crystal	symmetry	method	result
MoIn31Sn15SbTe16	P1	r2SCAN+rVV10	theoretical density 5.52 g cm⁻³; energy relative to the most stable decomposition products 69 meV atom⁻¹; atomization energy per atom 3.02 eV/atom; N(EF) 0.01 per eV per atom
Y3Pd	Pnma	r2SCAN meta-GGA	theoretical density 5.48 g cm⁻³; energy relative to the most stable decomposition products -12 meV atom⁻¹; atomization energy per atom 4.60 eV/atom; N(EF) 0.92 per eV per atom
Na2ZnZrSe4	Cm	r2SCAN+rVV10	theoretical density 4.62 g cm⁻³; energy relative to the most stable decomposition products 79 meV atom⁻¹; atomization energy per atom 3.88 eV/atom
Nb7C6	R-3	DFT (PBEsol)	theoretical density 7.79 g cm⁻³; energy relative to the most stable decomposition products 6 meV atom⁻¹; N(EF) 0.41 per eV per atom